With PET-OMat-S (machine-learned potential), we obtain for Cu2 Li2 Mo1 S4 [I4̄2m, no. 121] a lowest optical phonon at the zone centre (negative if imaginary) of 76.74 cm⁻¹.
With PBEsol, we obtain for Ag1 I3 K2 [P3̄m1, no. 164] a calculated smallest direct gap of 2.417 eV.
Calculations on gupeiite (Fe₃Si) with PBEsol yield a net magnetic moment of 1.2 μB per atom. Measurements on Fe3Si (Fm-3m) find a saturation moment per atom of 1.2 μB (DO3, extrapolated to 0 K).
Calculations on Mg2 S1 Se1 [Ima2, no. 46] with PW91 yield an energy relative to the P-4m2 order of 1.166 meV/atom.